1. trigonal ordered GaTe0.5Se0.5 (space group P3m1, #156): DFT (LDA) (remark: doubtful: the gap is so narrow that the bands may be inverted) electron effective mass 0.07 electron masses
2. B2 AuLu (space group Pm-3m): r2SCAN+rVV10 density of states within about 0.2 eV of the Fermi level 0.444 states/eV per atom, mean Fermi velocity 8.062 10⁵ m/s
3. orthorhombic TaTiCo6Al4 (space group Pmm2, #25): rev-vdW-DF2 density of states within about 0.4 eV of the Fermi level 0.593 states/eV per atom, spin polarisation near the Fermi level 20.35 %, largest spin moment on one atom 0.546 μB
4. monoclinic Y3Sc2InN6 (space group Cm, #8), ε_biax = -2.25% in the (010) plane, all other strains zero: DFT (PBEsol) mean distance to the nearest neighbour 2.266 Å, shortest distance from In to its first shell of neighbours 2.298 Å, longest distance from In to its first shell of neighbours 2.399 Å
5. tetragonal AuCu2 (space group I4/mmm, #139), uniaxially strained by -1% along [110]: EAM (force field) volume 13.4 Å³ per atom
6. MgZnPI (space group P3m1): DFT (PBEsol) formation energy -0.45 eV per atom
7. monoclinic In5NP3As (space group Cc, #9), Cc ordered phase, 47% dissimilar pairs: GFN1-xTB (tight binding) energy relative to the Cm order -0.303 meV/atom
8. trigonal InGa2N2Sb (space group P3m1, #156): PET-MAD-S 1.6 (machine-learned potential) formation energy -0.31 eV per atom
9. rock salt hafnium monocarbide, (110) biaxial strain, ε = -1.5%: DFT (PBE) density of states within about 0.2 eV of the Fermi level 0.143 states/eV per atom, energy relative to the unstrained cell 10.44 meV/atom, mean in-plane stress, positive in tension -8.543 GPa
10. CoPt2Ni (space group Cmmm): DFT (LDA) (remark: not the ground state) volume 12.5 Å³ per atom
11. Cd2SeTe (space group P3m1): DFT (PBE) volume 33.5 Å³ per atom
12. orthorhombic TaWN2 (space group Pmm2, #25), (100) biaxial strain, ε = +3%: DFT (PBE) density of states within about 0.2 eV of the Fermi level 0.425 states/eV per atom, mean Fermi velocity 4.646 10⁵ m/s, energy relative to the unstrained cell 38.87 meV/atom, mean in-plane stress, positive in tension 18.73 GPa
13. trigonal Ga2B2N3P (space group P3m1, #156): PET-OMat-S (machine-learned potential) volume 10.4 Å³ per atom
14. Cd6Se5Te (space group R3), +1% uniaxial strain along [0001]: DFT (LDA) lattice constant a 7.431 Å, lattice constant c 21.33 Å, density 5.846 g/cm³, mean distance to the nearest neighbour 2.625 Å, shortest distance from Se to its first shell of neighbours 2.602 Å, longest distance from Se to its first shell of neighbours 2.648 Å
15. NiCu4 (space group C2/m), -0.5% biaxial strain in the (100) plane: DFT (LDA) lattice constant a 8.207 Å, lattice constant b 2.464 Å, lattice constant c 6.035 Å, density 9.738 g/cm³, mean distance to the nearest neighbour 2.449 Å, shortest distance from Ni to its first shell of neighbours 2.452 Å
16. Pb2SnTaO6 (space group P4/mmm): DFT (PBEsol) calculated band gap 0.00 eV
17. tetragonal distrontium rhodate (space group I4/mmm, #139), at a pressure of 6 GPa: DFT (PBE) density of states within about 0.2 eV of the Fermi level 0.429 states/eV per atom, spin polarisation near the Fermi level -39.30 %, largest spin moment on one atom 0.634 μB
18. CuRh2Se4 (space group Fd-3m), +0.5% biaxial strain in the (110) plane: DFT (PBEsol) density 7.246 g/cm³, mean distance to the nearest neighbour 2.406 Å, shortest distance from Rh to its first shell of neighbours 2.467 Å, longest distance from Rh to its first shell of neighbours 2.470 Å, strain normal to the (110) plane -0.679 %
19. SnGe3 (space group P-3m1), +1.6% biaxial strain in the (0001) plane: DFT (r2SCAN) volume 26.5 Å³ per atom
20. monoclinic NbWS3Te (space group Pm, #6), (001) biaxial strain, ε = -0.5%: PBE+D3(BJ) volume 19.3 Å³ per atom
21. NbSSe (space group P-3m1): DFT (LDA) volume 19.5 Å³ per atom
22. CdI2, sheet: SCAN electron affinity 3.80 eV
23. monoclinic Pt2Bi3As (space group P21, #4), same cell size and shape as Pt2Bi3P: DFT (PBEsol) density of states within about 0.4 eV of the Fermi level 0.314 states/eV per atom
24. monoclinic Y4AsO4Cl (space group P2/m, #10), +1% axial strain along [010] at fixed cross-section: DFT (LDA) electron effective mass 0.64 electron masses